Calculated properties

formula & space group & functional & result \\
\hline
Ba5BrO15Re3 & P63cm & r2SCAN & CBM effective mass 32.00 m0 \\
Cl7Na3Sn2 & Cmc21 & r²SCAN+rVV10 & electron occupation of the 5s subshell per tin atom 1.9; tin 5s band centre (filled states only, valence band top at zero) -4.69 eV; electron occupation of the 5p subshell per tin atom 1.4; electron occupation of the 3p subshell per chlorine atom 5.6; chlorine 3p band centre (filled states only, valence band top at zero) -2.76 eV \\
Y2Ni5Zn5 & Pmmm & r2SCAN & ε′(633 nm) -6.6; dielectric loss factor ε″ at 633 nm wavelength 12 \\
La2NiIr3 & R-3m & r2SCAN & product of resistivity and electron mean free path along the least favourable axis 17.6 ×10⁻¹⁶ Ω m² \\
La4Pd12Zn & Im-3m & r2SCAN & electron occupation of the 5d subshell per lanthanum atom 2.1; EF-referenced center of mass of the occupied La 5d partial DOS -3.16 eV; electron occupation of the 4f subshell per lanthanum atom 0.2; EF-referenced center of mass of the occupied La 4f partial DOS -2.73 eV; electron occupation of the 4d subshell per palladium atom 9.3; EF-referenced center of mass of the occupied Pd 4d partial DOS -3.08 eV \\
NaAgPtBr6 & P-31c & r²SCAN+rVV10 & electric field gradient (EFG) Vzz at sodium nuclei 0.31 ×10²¹ V/m²; EFG asymmetry (Na) 0.00; Na quadrupolar coupling constant CQ (absolute value) 0.778 MHz; highest Na NQR frequency 0.389 MHz; electric field gradient (EFG) Vzz at silver nuclei -1.23 ×10²¹ V/m²; EFG asymmetry (Ag) 0.00 \\
Co8Ga & I4/mmm & r2SCAN & width of the hyperbolic frequency range 0.00 eV; mean imaginary dielectric constant ε₂ due to interband transitions at wavelengths of 800 to 2500 nm 47 \\
BaP2Zn & I4/mmm & r2SCAN & heat of formation -0.74 eV atom⁻¹ \\
AmLi3P2 & P-3m1 & r2SCAN & mean atoms-in-molecules (AIM) charge on Li 0.85 e; mean atoms-in-molecules (AIM) charge on Am 1.44 e; mean atoms-in-molecules (AIM) charge on P -2.00 e \\
Cs2S5U2 & Cmce & r²SCAN+rVV10 & magnitude of the U spin magnetic moment with spin-orbit coupling 1.73 Bohr magnetons \\
Cl10CoLa6 & P-1 & HSE06 & highest Co on-site moment magnitude within atom-centered spheres 1.39 Bohr magnetons; highest La on-site moment magnitude within atom-centered spheres 0.12 Bohr magnetons \\
HfPtGe & Pnma & r2SCAN & single-crystal elastic constant C44 85.2 GPa; single-crystal elastic constant C55 94.2 GPa; single-crystal elastic constant C66 101 GPa \\
Au5MgSc4 & P4/mmm & r2SCAN & average Bader volume per Sc atom 10.9 Å³; average Bader volume per Mg atom 6.1 Å³; average Bader volume per Au atom 28.2 Å³ \\
GaPd12Sb3 & P4/mmm & r2SCAN & average Bader volume per Pd atom 15.8 Å³; average Bader volume per Ga atom 12.4 Å³; average Bader volume per Sb atom 17.1 Å³ \\
Mg3RhAu2In3 & P-62m & r2SCAN & average Bader volume per Mg atom 6.5 Å³; average Bader volume per Rh atom 24.1 Å³; average Bader volume per Au atom 31.6 Å³; average Bader volume per In atom 22.4 Å³ \\
dirubidium pentasulfide & P212121 & r²SCAN+rVV10 & hole eff. mass (a direction) 3.9 m0; effective mass of holes in the b direction 4.9 m0; hole effective mass along [001] 35 m0 \\
Ba3Fe3Se7 & P63mc & r²SCAN+rVV10 & net magnetic moment μ 0.00 μB/atom \\
Ca8CuSn2 & C2/m & r2SCAN & bulk modulus B 27 GPa \\
IrSi3Y2 & P63/mmc & r2SCAN & 400–700 nm absorption cross section per volume of a sphere in water in the small-particle limit 14 μm²/μm³; 700–1350 nm absorption cross section per volume of a sphere in water in the small-particle limit 5.6 μm²/μm³ \\
BaNp3O12Tl2 & R-3m & r2SCAN & computed band gap with SOC 0.00 eV \\
AlCaRh & Pbcm & r2SCAN & width of the hyperbolic frequency range 0.00 eV; mean imaginary dielectric constant ε₂ due to interband transitions at wavelengths of 800 to 2500 nm 31 \\
ikaite (CaCO3·6H2O) & - & r²SCAN+rVV10 & single-crystal elastic constant C11 63.1 GPa; single-crystal elastic constant C12 22.4 GPa; single-crystal elastic constant C13 22.7 GPa; single-crystal elastic constant C22 96.7 GPa; single-crystal elastic constant C23 23.3 GPa; single-crystal elastic constant C33 74.2 GPa \\
SrScIn2 & P4/mmm & r2SCAN & mean atomic volume 27.3 Å3/atom \\
ruthenium(VI) oxide & P6322 & r2SCAN & average Bader volume per Ru atom 9.1 Å³; average Bader volume per O atom 10.9 Å³ \\